According to PET-MAD-S 1.6+D3(BJ) (machine-learned potential), AgAu2PSe4 [I-42m] (remark: without LO-TO splitting) has a highest phonon wavenumber at q = 0 (without LO–TO splitting) of 344 cm-1.